Te-doped InAs (F-43m, 6.6×10²⁰ cm⁻³, 3.7% of As sites substituted), periodic array of neutral dopants, at the undoped r2SCAN+rVV10 lattice; r2SCAN (remark: not checked against measurements); (EF − E_CBM)_SOC − (EF − E_CBM)_noSOC for the rigid-band pristine host with the same number of electrons: -0.002 eV
S-doped InAs (F-43m, 6.6×10²⁰ cm⁻³, 3.7% of As sites substituted), periodic array of neutral dopants, at the undoped r2SCAN+rVV10 lattice; r2SCAN (remark: not checked against measurements); (EF − E_CBM)_SOC − (EF − E_CBM)_noSOC for the rigid-band pristine host with the same number of electrons: -0.002 eV
In-substituted ZnO (P63mc, Zn-site dopant fraction 1.39%, dopant density 5.9×10²⁰ cm⁻³), periodic array of neutral dopants, at the undoped r2SCAN lattice; r2SCAN (remark: not checked against measurements); (EF − E_CBM)_SOC − (EF − E_CBM)_noSOC for the rigid-band pristine host with the same number of electrons: 0.000 eV
hexagonal ZnO (P63mc) with Ge substituting for 2.78% of the Zn atoms (1.2×10²¹ cm⁻³), periodic array of neutral dopants, at the undoped r2SCAN lattice; r2SCAN (remark: not checked against measurements); (EF − E_CBM)_SOC − (EF − E_CBM)_noSOC for the rigid-band pristine host with the same number of electrons: 0.000 eV
Si₃Ge in the P-4m2 structure with 1.56% substitution of Ge by In (1.9×10²⁰ cm⁻³), ordered alloy, periodic array of neutral dopants, at the undoped r2SCAN lattice; r2SCAN (remark: not checked against measurements); change in the Fermi level's distance below the VBM on including SOC (rigid bands of the undoped host holding as many holes): 0.035 eV
2H-MoSe₂ (space group P63/mmc) doped with 2.0×10²¹ cm⁻³ bromine occupying 6.25% of the selenium sites, bulk layered crystal, periodic array of neutral dopants, at the undoped r2SCAN+rVV10 lattice; r2SCAN on r2SCAN+rVV10 geometries (remark: not checked against measurements); (EF − E_CBM)_SOC − (EF − E_CBM)_noSOC for the rigid-band pristine host with the same number of electrons: -0.002 eV
Si (Fd-3m) with Te on 1.56% of the Si sites (7.7×10²⁰ cm⁻³), periodic array of neutral dopants, at the undoped r2SCAN lattice; r2SCAN (remark: not checked against measurements); (EF − E_CBM)_SOC − (EF − E_CBM)_noSOC for the rigid-band pristine host with the same number of electrons: 0.000 eV
4H polytype of SiC (P6₃mc) in which phosphorus occupies 0.781% of the carbon sites (3.8×10²⁰ dopants per cm³), periodic array of neutral dopants, site beside 4 Si (quasi-cubic), at the undoped r2SCAN lattice, site symmetry 3m; r2SCAN (remark: not checked against measurements; another form is close in energy, and other methods may prefer it); (EF − E_CBM)_SOC − (EF − E_CBM)_noSOC for the rigid-band pristine host with the same number of electrons: 0.000 eV